DFT results

Task: estimate the the study of a defect (r²SCAN, against HSE06's band edges) result for interstitial zinc in tetragonal Hg2CuBSe4 (I-4).
Answer: defect formation energy E_f (E_F at midgap, most favorable chemical potentials) 1.60 eV and interstitial E_f at E_F = E_g/2 (elemental chemical potential) 0.21 eV

Q: What does HSE06 give for ZrSn2S4 (Pbam)?
A: The theoretical minimum direct band gap is 1.48 eV and the bandgap calculated with spin–orbit coupling (SOC) is 1.48 eV.

Q: What does r²SCAN give for bytízite (Cu3SbSe3)?
A: The incompressibility is 58 GPa.

Q: What does the study of a defect in DD-RSH-CAM (with r²SCAN+rVV10's lattice and size correction) give for the selenium vacancy in tetragonal Bi3O2Se3 (I4/mmm)?
A: The distance of the deepest charge transition level from the closer band edge, calculated with DD-RSH-CAM is 0.12 eV.